Q: What does LDA give for a Mg-on-Mo substitution (6-fold site) in tetragonal Mo3B2 (molybdenum boride) in P4/mbm (x_Mg = 16.7%)?
A: The density of states within about 0.4 eV of the Fermi energy is 0.345 states/eV per atom.

Task: estimate the optPBE-vdW result for a Sc-on-Ca substitution in cubic Ca-Ag-Zn compound CaAgZn4 in F-43m (site fraction 1/4).
Answer: density of states within about 0.4 eV of the Fermi energy 0.431 states/eV per atom

Q: What does LDA (VWN) give for orthorhombic Lu-Au-Cu compound Lu2AuCu in Pmc21?
A: The density of states within about 0.4 eV of the Fermi energy is 0.712 states/eV per atom.

Task: estimate the r²SCAN result for Ta substituting for Ti (site 2 of 2) in Zr2Ti3C5 in Immm (1 in 15).
Answer: density of states within about 0.4 eV of the Fermi energy 0.151 states/eV per atom

Q: What does r2SCAN+D3(BJ) give for a neutral S-site vacancy in rhombohedral Sc3S2 (scandium sulfide) in R-3m (35-atom host supercell)?
A: The density of states within about 0.4 eV of the Fermi energy is 0.767 states/eV per atom.

Q: What does LDA give for a Pb-on-In substitution (site 1 of 5) in trigonal In5AlN4As2 in P3m1 (site fraction 1/15)?
A: The density of states within about 0.4 eV of the Fermi energy is 0.168 states/eV per atom.

Task: estimate the r²SCAN result for a Fe-on-Ir substitution in rhombohedral Sr3CoIrO6 (strontium cobalt iridium oxide) in R-3c (site fraction 1/4).
Answer: density of states within about 0.4 eV of the Fermi energy 0.378 states/eV per atom, spin polarisation near the Fermi level -87.01 %, total magnetization of the cell 17 μ_B and maximum local spin moment 2.728 μ_B

Task: estimate the HSE result for trigonal BaSc2S3 (barium scandium sulfide) in P-3m1.
Answer: density of states within about 0.4 eV of the Fermi energy 0.376 states/eV per atom

Task: estimate the r²SCAN result for an Ag-on-Ni substitution (site 1 of 5) in tetragonal V-Ni-Ga compound VNi14Ga in P4/mmm (site fraction 1/28) (remark: doubtful).
Answer: density of states within about 0.4 eV of the Fermi energy 0.957 states/eV per atom, spin polarisation near the Fermi level -61.15 %, total magnetization of the cell 11.62 μ_B and maximum local spin moment 0.944 μ_B

Task: estimate the GGA-PBEsol result for FeB-type zirconium monosilicide.
Answer: density of states within about 0.4 eV of the Fermi energy 0.310 states/eV per atom

Task: estimate the GGA-PBEsol result for hexagonal Ca-Nb-Sn compound CaNb6Sn6 in P6/mmm.
Answer: density of states within about 0.4 eV of the Fermi energy 0.530 states/eV per atom

Q: What does SOGGA11 give for a N-on-C substitution (next to 3 Ta and 3 Ti) in trigonal Ti2TaAlC2 (titanium tantalum aluminum carbide) in P-3m1 (site fraction 1/16)?
A: The density of states within about 0.4 eV of the Fermi energy is 0.354 states/eV per atom.

Q: What does v2-sregTM give for orthorhombic Nb-Mo-Pt-Al compound NbMoPt2Al4 in Pmm2?
A: The density of states within about 0.4 eV of the Fermi energy is 0.655 states/eV per atom.

Task: estimate the MS-B86bl result for a Co-on-Cu substitution in cubic Mg-Pt-Cu-In compound MgPtCuIn in F-43m (site fraction 1/8).
Answer: density of states within about 0.4 eV of the Fermi energy 0.325 states/eV per atom, spin polarisation near the Fermi level -4.09 %, total magnetization of the cell 1.626 μ_B and maximum local spin moment 1.694 μ_B

Task: estimate the r²SCAN result for an Au-on-Cu substitution in hexagonal Mg-Cu-In compound MgCu2In in P63/mmc (site fraction 1/12).
Answer: density of states within about 0.4 eV of the Fermi energy 0.265 states/eV per atom

Task: estimate the HSE result for monoclinic Ba-Co-Ni-Ga compound Ba4Co3NiGa8 in Cm.
Answer: density of states within about 0.4 eV of the Fermi energy 0.529 states/eV per atom

Task: estimate the GGA-PBEsol result for a neutral Rh vacancy in YSc2RhAl3Si2 in Amm2 (36-atom cell).
Answer: density of states within about 0.4 eV of the Fermi energy 0.401 states/eV per atom

Task: estimate the HSE result for Fr2AgF6 in Fm-3m (remark: doubtful: a missing or small moment may come from starting with too little spin, or none).
Answer: density of states within about 0.4 eV of the Fermi energy 0.607 states/eV per atom

Q: What does r²SCAN give for tetragonal ScFeCo2C (scandium iron cobalt carbide) in P4/mmm (remark: doubtful)?
A: The density of states within about 0.4 eV of the Fermi energy is 0.495 states/eV per atom, the spin polarisation near the Fermi level is -9.85 % and the maximum local spin moment is 1.632 μ_B.

Q: What does HSE give for Ta substituting for Zr in ZrIrGa5 in P4/mmm (1 in 4)?
A: The density of states within about 0.4 eV of the Fermi energy is 0.319 states/eV per atom.

Q: What does GGA-PBEsol give for Sr3LaAg2Zn2 in Cm?
A: The density of states within about 0.4 eV of the Fermi energy is 0.861 states/eV per atom and the Sr2AgZn–La2AgZn mixing energy (Amm2 endmembers as reference) is 23.49 meV per atom.

Task: estimate the optB88-vdW result for an Au-on-Zn substitution (site 3 of 3) in tetragonal Sr-Pd-Cu-Zn compound Sr2Pd3CuZn4 in P-4m2 (x_Au = 25%).
Answer: density of states within about 0.4 eV of the Fermi energy 0.346 states/eV per atom

Q: What does GGA-PBEsol give for a Cl-on-C substitution in hexagonal Hf4GaGeC2 in P-6m2 (site fraction 1/8)?
A: The density of states within about 0.4 eV of the Fermi energy is 0.342 states/eV per atom.

Q: What does WC give for orthorhombic Pd-Sn-Pb compound Pd4SnPb in Pmn21?
A: The density of states within about 0.4 eV of the Fermi energy is 0.401 states/eV per atom.